formula  symmetry  method  result
CeNiZn  P-62m, No. 189  r2SCAN meta-GGA  interband ε2 at 3 eV 18; interband ε2 at 5 eV 6.7
MoN2V  P63/mmc, No. 194  r2SCAN meta-GGA  interband ε2 at 0.5 eV 46; interband ε2 at 0.75 eV 36; interband ε2 at 1 eV 30; interband ε2 at 1.25 eV 27; interband ε2 at 1.5 eV 25; interband ε2 at 2 eV 15
In3MgPd4Sr2  P-4m2, No. 115  r2SCAN meta-GGA  interband ε2 at 0.5 eV 64; interband ε2 at 0.75 eV 42; interband ε2 at 1 eV 37; interband ε2 at 1.25 eV 25; interband ε2 at 1.5 eV 15; interband ε2 at 2 eV 9.4
CoIn  P6/mmm, No. 191  r2SCAN meta-GGA  interband ε2 at 3 eV 9.4; interband ε2 at 5 eV 9.9
Ca2Pd5Sb2  P4/mmm, No. 123  r2SCAN meta-GGA  interband ε2 at 3 eV 8.5; interband ε2 at 5 eV 4.4
GeHfPd5  P4/mmm, No. 123  r2SCAN meta-GGA  interband ε2 at 3 eV 17; interband ε2 at 5 eV 8.1
Hf2ZrN2  R-3m  r2SCAN meta-GGA  interband ε2 at 0.5 eV 42; interband ε2 at 0.75 eV 45; interband ε2 at 1 eV 30; interband ε2 at 1.25 eV 29; interband ε2 at 1.5 eV 26; interband ε2 at 2 eV 17
CuPtZn  Imm2, No. 44  r2SCAN meta-GGA  interband ε2 at 3 eV 11; interband ε2 at 5 eV 6.5
AgSn3Sr  I4mm, No. 107  r2SCAN meta-GGA  interband ε2 at 3 eV 17; interband ε2 at 5 eV 4.3
AuB2Nb4S  P-6m2, No. 187  r2SCAN meta-GGA  interband ε2 at 3 eV 19; interband ε2 at 5 eV 10
CrGa2Ru4Sc  P4/mmm, No. 123  r2SCAN meta-GGA  interband ε2 at 0.5 eV 25; interband ε2 at 0.75 eV 28; interband ε2 at 1 eV 29; interband ε2 at 1.25 eV 47; interband ε2 at 1.5 eV 38; interband ε2 at 2 eV 28
In4Sr3  Immm, No. 71  r2SCAN meta-GGA  interband ε2 at 3 eV 8.4; interband ε2 at 5 eV 4.1